DFT results

The reaction Si-O + HF → Si-F + H-O of one molecule with one Si-O bond in vitreous CaMgSi2O6 (at one 1.62 Å bond picked for a low transition state, with the attacked Si bonded to 4 O, and the leaving O to 1 Si and 2 Mg at angles of 110° and 120° to the bond) was studied in rev-vdW-DF2 on r²SCAN+rVV10 geometries (remark: not checked against measurements; a learned potential made the glass; other bonds change too; the search is unsure in glasses with a metal), where its energy of the pre-reaction complex relative to the gas-phase molecule and the bare glass equals -0.41 eV.
Within r²SCAN, a Zn-on-Nb substitution (Zn_Nb) in hexagonal niobium(III) nitride (NbN) (P-6m2, No. 187) (remark: not checked against measurements) is found to have a defect formation energy of dissolved Zn, chemical potentials fixed by bulk Zn and bulk Nb of 4.18 eV.
Within rev-vdW-DF2, CH3C(CH3)NCHCH(ads) on Ni2Al3(10-11) with Al termination (remark: this method missed its lab check) is found to have a ΔEf (vs. CH4(g), NH3(g), H2(g)) of 3.71 eV.
Within TASK, O_i near the a-HfO2/a-SiO2 interface (5.0 Å into the amorphous SiO2 from interface 1, bonded to 1 O + 1 Si at charge 0, bonded to 2 Si at charge -2) (remark: one site in one model; a metastable level in HSE06; the same calculation in HSE06 missed its lab check) is found to have a (0/-1) charge transition level above the a-HfO2 VBM of 2.85 eV and a (-1/-2) charge transition level above the a-HfO2 VBM of 2.95 eV.
solution-phase oxidation of the Si-Si linkage of SiH3-SiH3 (a molecular cluster representing silicon) by H2O2 in water (2 further explicit waters, etchant at 1 mol/L, multistep oxidation) was studied in B3LYP-D4/C-PCM (remark: this method missed its lab check), where its rise in G at 25 °C evaluated between the same two points as the ωB97M-V barrier equals 121.5 kJ mol⁻¹.
A C atom (in C2H5; bonded to 3 H and C) of the adsorbed product of the step AlEt3 → AlEt2* + Et* on bare TiN(100) surface (coverage 0.86 per nm²) was studied in PBEsol ΔSCF on r²SCAN+rVV10 geometries (remark: not checked against measurements; the product may have lower forms), where its core-level C 1s binding-energy shift (relative to C bonded to 3 H and C in gaseous AlEt3, after adding the adsorbate-free surface's work function) equals -2.55 eV.
Within r²SCAN, the Zr-S pair (Zr_Si–S_O) in alpha-quartz silicon(IV) oxide (net spin 1 μB at charge +1 and 0 μB at charge 0) (remark: it has rearranged away from the named sites; such energies were too low in their lab check) is found to have a vertical PL energy, conduction band electron captured by the defect at q = +1 of 3.76 eV, a vertical optical ionization energy, electron to the conduction band, initial charge state 0 of 6.53 eV, a vertical emission energy for radiative hole capture at charge state 0 of 0.07 eV and a vertical absorption energy for exciting a valence band electron to the defect at charge +1 of 2.84 eV.
Within r²SCAN+rVV10, a free-standing (101) film of 10 cation layers cut from polar orthorhombic (Pca21) HfO2 (polar axis c, bare) (remark: not checked against measurements; includes the effect of the field from its faces' net charge; it may have no barrier to the lower form; only metastable) is found to have an E − E_min (E_min: lowest energy found for this film) of 78 meV per cation.
The etch reaction LaF3(s) + 3 Htfac(g) → La(tfac)3(g) + 3 HF(g) (tfac = trifluoroacetylacetonate) of LaF3 in its bulk form (P-3c1) was studied in HSE06-D3(BJ)//r²SCAN+rVV10 (remark: only r2SCAN+rVV10 has a lab check's verdict), where its overall reaction energy, normalised to the number of atoms removed equals 3.37 eV.
the gas-phase reaction Zr(SiH3)4 → Zr(SiH3)3 + SiH3 was studied in a collision-limit estimate on ωB97M(2)//PBE0-D3(BJ) (remark: not checked against measurements), where its log10 of the upper limit to the high-pressure-limit rate constant (s⁻¹) at 300 °C equals -2.4 and its log10 of the upper limit to the high-pressure-limit rate constant (s⁻¹) at 400 °C equals 0.6.
Within HSE06 on r²SCAN geometries, an O atom (neighbours Ga at 1.93 Å (which has 5 O), Zn at 1.94 Å (4 O), Ga at 2.03 Å (5 O), In at 2.29 Å (4 O); 3.26 Å from the defect) at an O vacancy holding one H (charge 0; as H on metal; the missing O was bonded to 3 In; nearest metals In at 2.1 Å, In at 2.2 Å, In at 2.3 Å, Ga at 3.0 Å and Zn at 3.4 Å) in amorphous In-Ga-Zn oxide (In:Ga:Zn = 4:2:3) (remark: not checked against measurements; a learned potential made the glass; it may ionize in a larger cell; this form is never the stable one in HSE06) is found to have an isotropic hyperfine interaction constant of the ¹⁷O nucleus of -147 MHz, a ¹⁷O hyperfine tensor eigenvalue closest to zero of -134 MHz, a ¹⁷O hyperfine principal value (intermediate in magnitude) of -134 MHz and a principal value of A(¹⁷O) with the largest magnitude of -171 MHz.
The N-Zr pair (N_i–Zr_Al) in wurtzite aluminium nitride (charge -2, Cs symmetry, atom: the defect's N, with 5 Al, 1 Zr and 3 N as neighbours) was studied in r²SCAN, where its highest single-atom vibrational wavenumber with all other atoms frozen equals 785 cm^-1, its second-highest vibrational wavenumber from the single-atom partial Hessian (all other atoms frozen) equals 666 cm^-1 and its Einstein wavenumber along the softest principal axis (all other atoms fixed) equals 580 cm^-1.
The ligand transfer F* + AlCl(CH3)2 → Cl* + AlF(CH3)2, which hands Cl to a top Sn atom (originally bonded to 6 F) on SnF4(001) slab (1.65 nm² cell) was studied in HSE06-D3(BJ)//r²SCAN+rVV10 (remark: not checked against measurements), where its E_ads before reaction (negative = bound) equals -1.32 eV, its net reaction energy including product desorption, relative to the separated reactants equals -0.57 eV, its reaction energy from the separated reactants to the adsorbed products, before desorption equals -1.64 eV and its reaction energy of the product desorption step equals 1.06 eV.
A Si atom (bonded to 2 O at 1.60 to 1.61 Å, 1 Cl at 2.03 Å and 1 Si at 2.32 Å; bonded to the added Cl; 1.3 Å into the amorphous SiO2 from the interface) at a Si dangling bond (backed by two O and one Si) with added Cl (charge 0; 1.8 Å into the amorphous SiO2 from the interface) in a stack of SiO2 on Si(110) was studied in HSE06 ΔSCF (remark: atoms' shifts narrowly missed their lab check; one small model of the interface; the frozen core made Si's shifts 12% too large in test molecules), where its EB(Si 2p, with defect) − EB(Si 2p, same atom without defect) equals 0.64 eV.
an adsorbed copper cluster of 4 atoms on clean GaAs(110) (lowest form found, unreacted with the surface) was studied in HSE06+D3(BJ)//r²SCAN+rVV10 (remark: the same calculation in r2SCAN+rVV10 missed its lab check; an atom lies within the surface; includes a change of depth between the clusters; rests on an intact structure that is metastable against reacting with the surface), where its dissociation energy into adsorbed 2-atom and 2-atom clusters equals 0.41 eV.
A C atom (bonded to H, 2 C and Mo; one of 2 alike) of intact adsorbed Mo(C6H6)2 on Ru(0001) surface with a 1/4 ML p(2×2) oxygen adlayer in hcp hollow sites (coverage 0.99 per nm²) was studied in PBEsol ΔSCF on r²SCAN+rVV10 geometries (remark: not checked against measurements; partly dissociated, with a bond stretched by over 18%; at best metastable, as a reacted form is lower; a bond of the surface opens), where its core-level C 1s binding-energy shift (relative to C bonded to H, 2 C and Mo in gaseous Mo(C6H6)2, after adding the adsorbate-free surface's work function) equals -0.77 eV.
A C-on-As substitution (C_As) in luzonite Ga3AlAs4 (P-43m, No. 215) (an ordered alloy) was studied in DD-RSH-CAM (remark: this method missed its lab check), where its most positive thermodynamically stable charge state equals 0.00 e and its lowest stable defect charge state equals -1 e.
O on N's site with added H near the interface of Si3N4 on the polar faces of GaN (3.9 Å into the GaN from interface 1, the Ga face, (0001), of GaN against Si3N4) was studied in r²SCAN (remark: one site in one model; not checked against measurements), where its binding energy of H relative to an interstitial H 4.9 Å into the GaN, EF at the VBM of GaN (positive = bound) equals -0.84 eV, its ΔEb (positive if bound) with respect to H_i 4.9 Å deep in the GaN, EF at midgap(GaN) equals -0.84 eV and its binding energy of H (positive for bound) referenced to the H interstitial 4.9 Å deep in GaN, EF at the conduction-band minimum of GaN equals 0.84 eV.
Within HSE06 on r²SCAN geometries, a Ga atom (bonded to 4 O; 3.86 Å from the defect) at an O vacancy with one H 2.8 Å away (charge -1; as H on metal; the missing O was bonded to 3 In and 1 Ga; the metals nearest to the vacant site are Ga at 1.4 Å, In at 2.0 Å, In at 2.5 Å, In at 3.6 Å and Ga at 3.9 Å) in amorphous In-Ga-Zn oxide (In:Ga:Zn = 3:1:1) (remark: such values missed their lab check; a learned potential made the glass; metals trap two of the electrons, and in HSE06 such forms are almost never as stable as charge +1) is found to have a C_Q (e²qQ/h) of ⁷¹Ga of 9.7 MHz.
An O atom (bonded to 2 In and 2 Zn; 3.79 Å from the defect) at an O vacancy (charge 0; the missing O was bonded to 2 In, 1 Ga and 1 Zn; nearest metals Ga at 1.5 Å, In at 2.1 Å, In at 2.6 Å, Zn at 2.9 Å and Zn at 3.0 Å) in In-Ga-Zn oxide (amorphous, 3:2:1 metal atomic ratio) was studied in r²SCAN (remark: such values missed their lab check; a learned potential made the glass), where its electric quadrupole coupling constant C_Q of the O-17 nucleus equals 2.68 MHz and its quadrupolar asymmetry parameter ηQ equals 0.43.
Within RPBE//r²SCAN+rVV10, the reaction CH3* + H* → CH4(g) (recombinative desorption) at two top atoms that face each other across a trough (In-CH3 and As-H) on otherwise clean InAs(110) surface (1.57 nm² cell) (remark: not checked against measurements) is found to have a net reaction energy to the desorbed, separated products of -1.21 eV, an E_rxn, adsorbed final state, no desorption of -1.09 eV and an E_des (product) of -0.12 eV.
Within r²SCAN+rVV10, a surface Mg atom (bonded to 5 O, and to O of the adsorbate; 0.1 Å above the adsorbate-free surface's top heavy atom; one of 2 alike) beside reacted hexafluoroacetylacetone (enol) (split into C5HF6O2 (on Mg) and H (on O)) on bare MgO(100) (coverage 0.71 per nm²) (remark: other products may be lower) is found to have a minimum Mg–O bond length of 2.02 angstrom, a longest Mg–O bond length of 2.20 angstrom and an interatomic distance of the Mg-O bond (substrate to adsorbate) of 2.24 angstrom.
The Zr-Ge pair (Zr_Al–Ge_Al) in α-aluminum(III) oxide (charge 0, atom: Ge with 3 O at 1.87 Å, part of the defect) was studied in r²SCAN ΔSCF (remark: such values missed their lab check), where its Ge 2p binding energy minus that of germanium substituting for aluminum in charge state +1 equals -2.24 eV, its initial-state contribution to the Ge 2p core-level shift relative to substitutional Ge on the Al site in charge state +1 equals -1.87 eV and its core-hole screening contribution to the Ge 2p binding-energy shift with respect to substitutional Ge_Al with charge +1 equals -0.37 eV.
An added F atom (bonded to 5 Ti at 2.18 to 2.37 Å; 2.3 Å into the electrode from the electrode's outer plane) at interstitial F (2.3 Å into the electrode from the electrode's outer plane) in a stack of monoclinic HfO2(010) between TiN(001) electrodes was studied in r²SCAN (remark: one small model of the interface; the stack has a lower, rebuilt form; includes a wider rearrangement of the stack; atoms move off their sites), where its Bader charge on F in the ground state equals -0.87 e.
Ni at an interstitial site (Ni_i) in zinc-blende gallium monophosphide (in the lowest form on its migration path) was studied in GGA-PBEsol (remark: not checked against measurements), where its algebraically smallest eigenvalue of Pij, the elastic dipole tensor, in the 0 charge state (positive if the crystal expands) equals 2.1 eV, its second-largest principal component of the elastic dipole tensor for charge state 0 (positive if the defect expands the lattice) equals 2.1 eV and its maximum eigenvalue of the elastic dipole tensor Pij for q = 0 (positive = expansive) equals 3.9 eV.
The H-Al pair (H_i–Al_Hf) in hafnium zirconate (HfZrO4) (Pc, No. 7) (polar orthorhombic phase, Hf and Zr in alternate (001) planes, charge -1, spin 1/2, about C1 symmetry, nucleus: Zr with 7 O at 2.06 to 2.48 Å, with the most spin) was studied in PBEsol on HSE06 geometries (remark: hardly checked against measurements for such a metal; this charge is never the stable one; much of the isotropic part may be the PAW potential's error; the isotropic part is numerically unsure by about 3 MHz; the orbital term is left out, and may be large; the isotropic part lacks core polarization), where its ⁹¹Zr isotropic hyperfine coupling constant equals 39.6 MHz.
Na on Mo's site in amorphous Mo2C (mean over sites) was studied in r²SCAN (remark: a learned potential made the glass), where its electrons lost by Na according to Bader charge analysis equals 0.74 e, its atoms-in-molecules (AIM) volume of Na equals 6.5 Å³, its local magnetic moment of Na equals 0 Bohr magnetons and its NN distance around Na equals 2.34 angstrom.
A Si atom (in H2ISi; bonded to 2 H and I, and to F of the surface) of reacted SiH2I2 (split into FH2ISi (with F from the slab, with no bond to the surface) and I (on Ti)) on fluorinated anatase TiO2(101), with 5.2 terminal F and 5.2 bridging F per nm² (coverage 0.86 per nm²) was studied in HSE06 ΔSCF on r²SCAN+rVV10 geometries (remark: not checked against measurements; other products may be lower), where its ΔBE(Si 2p3/2) vs. Si bonded to 2 H and 2 I in SiH2I2(g) equals 0.10 eV.
The Co-Mn complex formed by replacing two Cu atoms with one Co and one Mn in cubic copper (Cu) (Fm-3m, No. 225) (108-site supercell, 4.38 Å apart, on lattice sites 4.37 Å apart, sharing 2 host neighbours, parallel moments) was studied in PBEsol on rescaled r²SCAN geometries (remark: the same calculation in r2SCAN missed its lab check on indium's pairs in Cu and Ag), where its Eb (positive if bound) equals 0.051 eV.
the reaction NiCp(NO)* → Ni(NO)* + (Cp)* on Si-terminated NiSi2(111) precovered with 5.2 CH3 per nm² (1.15 nm² cell) was studied in harmonic transition-state theory on RPBE//rev-vdW-DF2 (remark: may be too fast, as any rise to the separated fragments isn't counted), where its decadic logarithm of the reactive sticking coefficient at 300 °C in the absence of blocking by the layer equals -22.5.
an O dangling bond (backed by one Si) near the interface of SiO2 on the polar faces of 4H-SiC (3.3 Å into the amorphous SiO2 from interface 1, the Si face, (0001), of 4H-SiC against SiO2, total charge +1, reaction: among the atoms of O-H + H on an anion, a step that breaks Si-C, O-H and O-H and forms C-H and O-H) was studied in r²SCAN + transition-state theory with a kT/h prefactor (remark: one path at one site in one model; a more direct path may be much lower; an end point may not be fully relaxed; more than one step, with one saddle converged; the same calculation in HSE06 missed its lab check), where its log10 of the forward rate constant (s⁻¹) from the ZPE-corrected barrier at 125 °C equals -1.6 and its log10 of the forward rate constant (s⁻¹) from the ZPE-corrected barrier at 400 °C equals 4.6.
An In atom (bonded to 6 O; 2.99 Å from the defect) at interstitial H (charge +1; as a hydroxyl; nearest metals In at 2.5 Å, In at 2.6 Å, In at 2.7 Å, In at 2.8 Å and In at 3.0 Å) in amorphous-phase In2O3 was studied in r²SCAN (remark: not checked against measurements; a learned potential made the glass; without the cell's charged background, about 0.2 eV higher per unit of positive charge; with the core hole its sign may differ), where its initial-state In 1s core-level binding energy shift relative to the In average in the defect-free film equals 0.28 eV and its initial-state indium 1s core-electron binding energy minus that of the same atom without the defect equals 0.04 eV.